First-principles data

- (010) intermetallic Nb2W2Mo surface (Fmm2), 9.0 Å thin film: r²SCAN density of states within about 0.2 eV of the Fermi energy 0.723 states/eV per atom
- (100) intermetallic Pd4Au3In2 surface (C2/m), 8.3 Å thin film: WC density of states within about 0.2 eV of the Fermi energy 0.483 states/eV per atom
- PoSe3 (Im-3m), (001) surface, 17.6 Å film: SCAN+rVV10 density of states within about 0.2 eV of the Fermi energy 0.577 states/eV per atom
- (110) intermetallic RuNi4Al5 surface (P4/mmm), 4.1 Å thin film: r²SCAN+rVV10 density of states within about 0.2 eV of the Fermi energy 0.589 states/eV per atom